Formula; Space group; Case; Theory; DOS within ~0.4 eV of E_F [states/eV per atom]
trigonal Mg3LaAl8; P3m1, #156; germanium on the aluminum site (GeAl) (site 1 of 4), 4.17% Ge substitution; HSE; 0.345